First-principles data

When Fe (bct, I4/mmm) is measured, the saturation moment per atom is 2.2 μB (40 K, 0.8 nm film on MgO(001), Au capped, polarised neutron reflection). At the GGA-PBEsol level, Fe (space group I4/mmm) (+2.4% biaxial strain in the (001) plane) shows a magnetic moment per atom of 0.00 μB per atom. At the GGA-PBE level, FeRu3Zn2Pb2 (space group I4mm) shows a magnetic moment per atom of 0.37 μB per atom. At the r²SCAN level, cubic SrVO3 (space group Pm-3m) (spins ferromagnetic) (remark: doubtful) shows a magnetic moment per atom of 0.20 μB per atom. At the LDA level, PdNi (space group No. 164) shows a magnetic moment per atom of 0.48 μB per atom.